- Ra2AuInO4 in P4/mmm, +0.75% biaxial strain in the (110) plane: HSE mean atomic volume 19.2 Å³/atom
- AlGaSSe₂ in Cc, -4.5% biaxial strain in the (001) plane: r²SCAN (remark: without LO-TO splitting) highest optical phonon frequency at Γ 501 1/cm
- BVO₄ in I4₁/amd: r²SCAN lowest q = 0 optical phonon frequency ν_opt (minus sign if imaginary) 147.1 1/cm, directionally averaged lattice thermal conductivity κ_L at 300 K 36.28 W/m·K, lattice thermal conductivity perpendicular to the c axis at 300 K 32.07 W/m·K, orientation-averaged phonon thermal conductivity at 300 K for isotopically pure material 36.51 W/m·K
- MnNb₂O₆ (manganese niobate) in C2/m: MVS magnetic moment 0.56 μB per atom
- V2Zn5Pt in C222: HSE magnetic moment 0.57 μB per atom
- Zn₃Rh₆NbHf₂ in Immm: GGA-PBEsol electronic DOS in a window of about ±0.4 eV centered on the Fermi energy 0.453 states/eV per atom, polycrystalline shear modulus in the Voigt-Reuss-Hill approximation 51.20 GPa, polycrystalline Young's modulus (Hill) 142.2 GPa, highest Γ-point phonon frequency of the simulation cell 223.2 1/cm, formation energy referenced to the Fm3̄m phases of HfRh₂Zn and NbRh₂Zn -4.633 meV/atom, Poisson's ratio (Voigt–Reuss–Hill average) 0.388
- Mg₅Sr in P6/mmm: LDA (VWN) calculated E_gap 0.00 eV
- PbB₂HfS₆ in R3̄: r²SCAN mean atomic volume 22.0 Å³/atom
- CoV₃Hf₂ in R3̄m, +1% uniaxial strain along [11-20]: HSEsol mean atomic volume 15.0 Å³/atom
- SnAg₂Cu in C2/m: AM05 electronic DOS in a window of about ±0.4 eV centered on the Fermi energy 0.303 states/eV per atom
- Y2Cu2Sn in P2/m: r²SCAN electronic DOS in a window of about ±0.4 eV centered on the Fermi energy 0.615 states/eV per atom
- Rh₂TiSc₃ in P4mm: PET-OMat-S (machine-learned potential) C44 45.79 GPa, Poisson's ratio (Voigt–Reuss–Hill average) 0.327, longitudinal wave velocity of the polycrystalline aggregate 4.639 km/s, isotropic aggregate V_S 2.354 km/s, Debye temperature Θ_D from the average sound velocity 296.0 K